First-principles data

At the PET-OMat-S (machine-learned potential) level, the In_Cd defect in zinc-blende CdSe (on 1 of 16 sublattice sites) shows a substitution energy of 0.32 eV. According to PBE, the Sn_Al defect in AlC2SbTi4 (space group P-6m2) (on 1 of 4 sublattice sites) (remark: doubtful: it includes the strain energy of another functional's geometry) has a substitution energy of -0.31 eV. According to PBEsol, the N_C defect in C2GeSi3 (space group I-4m2) (on 1 of 10 sublattice sites) has a substitution energy of -0.08 eV. According to MACE-MPA-0+D3(BJ) (machine-learned potential), the P_O defect in MgO (space group I4/mmm) (doped at 1 in 27, biaxially strained by +0.8% in the (001) plane) has a substitution energy of 8.63 eV. At the PBEsol level, the Ge_Al defect (site 1 of 2) in rhombohedral Al4C3 (on 1 of 16 sublattice sites) shows a substitution energy of 2.15 eV. According to PBEsol, the Ti_Zr defect in CWZr (space group P3m1) (on 1 of 9 sublattice sites) (remark: doubtful: it includes the strain energy of another functional's geometry) has a substitution energy of -0.18 eV. According to PET-MAD-S 1.6 (machine-learned potential), Pb substituting for In in Ag3In2Sn (space group P4/mmm) (1 in 8) has a substitution energy of 0.37 eV. According to PET-OMat-S (machine-learned potential), the Hf_Ta defect in N3NbTaV (space group R3) (on 1 of 4 sublattice sites) has a substitution energy of -0.55 eV. According to PET-OMat-S (machine-learned potential), the N_C defect (next to 4 Si) in C2GeSi2Sn (space group P3m1) (on 1 of 8 sublattice sites) has a substitution energy of -1.10 eV. According to LDA, the As_Ge defect (next to 1 Ge, 1 Si and 2 Sn) in CGe3Si6Sn2 (space group P1) (on 1 of 12 sublattice sites) (remark: doubtful: it includes the strain energy of another functional's geometry) has a substitution energy of -0.13 eV. At the LDA level, the As_Te defect (next to 4 Hg) in CdHg2Te3 (space group P3m1) (on 1 of 12 sublattice sites) shows a substitution energy of 0.87 eV. At the PBEsol level, the Cl_S defect in CdSSeZn (space group P3m1) (on 1 of 9 sublattice sites) shows a substitution energy of 0.80 eV. According to r2SCAN, Cd substituting for Al in rock-salt AlAs (space group Fm-3m) (1 in 16) has a substitution energy of 0.69 eV. According to PBE+D3(BJ), the I_Te defect (site 3 of 5) in Bi2Sb4Te9 (space group P-1) (on 1 of 18 sublattice sites) has a substitution energy of -0.21 eV. According to r2SCAN, the Si_As defect in AsNbPTa (space group Imm2) (on 1 of 9 sublattice sites) (remark: doubtful: it includes the strain energy of another functional's geometry) has a substitution energy of 0.91 eV. At the PBEsol level, the Sc_Hf defect in B1 CHf (on 1 of 16 sublattice sites) shows a substitution energy of 1.04 eV.